MoTe(10-10) surface (space group P6₃/m, hexagonal) by r²SCAN+rVV10 -> WF 5.1 eV